Computed values

V2Ti2N [P4/mmm] by LDA (remark: doubtful: it includes the strain energy of another functional's geometry) => formation energy referenced to the Pm-3m phases of Ti4N and V4N -2.740 meV/atom